orthorhombic PbMg3Se2Te2 [Amm2] by r²SCAN => direction-averaged hole mass m_h (harmonic mean) 0.771 m0